When In₆SbO₁₂ (R3̄) is calculated with r²SCAN, the quadrupole coupling size (Sb) is 57.1 MHz and the highest NQR line (Sb) is 17.1 MHz.
We ran r²SCAN+rVV10 on Rb₂MnSiS₄ (Fddd) and found that its quadrupole coupling size (Mn) is 24.4 MHz, its highest NQR line (Mn) is 7.33 MHz, its field gradient Vzz (Si) is -0.175 ×10²¹ V/m², its field gradient's asymmetry (Si) is 0.17, its field gradient Vzz (S) is 9.52 ×10²¹ V/m² and its field gradient's asymmetry (S) is 0.53.
We ran r²SCAN on Sr₂MgPtO₆ (R3̄) and found that its quadrupole coupling size (Mg) is 0.653 MHz, its highest NQR line (Mg) is 0.196 MHz, its field gradient Vzz (O) is 10.3 ×10²¹ V/m², its field gradient's asymmetry (O) is 0.08, its quadrupole coupling size (O) is 6.38 MHz and its highest NQR line (O) is 1.91 MHz.
We ran r²SCAN on TiFe₁₄Al (Cmmm) and found that its quadrupole coupling size (Al) is 1.67 MHz and its highest NQR line (Al) is 0.488 MHz.
When ordered Hf₀.₇₅Zr₀.₂₅Se₂ (R3̄m) is calculated with r²SCAN+rVV10, the quadrupole coupling size (Zr) is 8.17 MHz and the highest NQR line (Zr) is 2.45 MHz.
We ran r²SCAN on NiInZrSe3 (P21/m) and found that its quadrupole coupling size (In) is 37.6 MHz, its highest NQR line (In) is 6.13 MHz, its field gradient Vzz (Zr) is -2.52 ×10²¹ V/m², its field gradient's asymmetry (Zr) is 0.32, its quadrupole coupling size (Zr) is 10.7 MHz and its highest NQR line (Zr) is 3.15 MHz.
When HfTaTe₄ (C2/m) is calculated with r²SCAN+rVV10, the quadrupole coupling size (Ta) is 1264 MHz and the highest NQR line (Ta) is 268 MHz.
When TaNbO₅ (Cc) is calculated with r²SCAN, the quadrupole coupling size (Nb) is 127 MHz and the highest NQR line (Nb) is 21.0 MHz.